DFT results

At the HSE06 level, a (100)-oriented monoclinic Ca2Pd2Bi surface [C2/c] (14.6-Å-thick slab) shows a calculated bandgap of 0.00 eV.
According to r2SCAN, Cs6GaBAs4 [C2] has a Voigt–Reuss–Hill shear modulus of 4.07 GPa, a VRH Young's modulus of 11.09 GPa, an enthalpy of mixing ΔH_mix from the C2/c end members Cs3BAs2 and Cs3GaAs2 of 6.563 meV/atom, a Poisson's ratio (Voigt–Reuss–Hill average) of 0.362, a speed of sound (longitudinal, polycrystalline) of 2.219 km/s and a transverse sound velocity vt of the polycrystalline aggregate of 1.033 km/s.
At the HSE06 level, monoclinic Sr8BiSb2AsBr4 [Pm] shows an E_f of -1.63 eV per atom.
At the PBEsol level, tetragonal BaMgAg2In [I-4m2] shows a V/N of 25.6 A^3/atom.
At the r2SCAN level, a (100)-oriented orthorhombic ordered GaAs0.5Sb0.5 surface [Pmn21] (4.2-Å-thick slab) shows a VBM depth below vacuum of 5.25 eV.
At the r2SCAN+rVV10 level, a (100)-oriented tetragonal ScZn2Ga2 surface [I4/mmm] (5.9-Å-thick slab) shows a WF of 4.50 eV.
According to r2SCAN+SOC, a (11-20)-oriented rhombohedral CsIBr2 surface [R-3m] (9.6-Å-thick slab) has a calculated bandgap of 1.94 eV.
At the optB88-vdW level, tetragonal IrPt2Al3 [I4/mmm] shows an average DOS within approximately ±0.4 eV of the Fermi level of 0.233 states/eV per atom.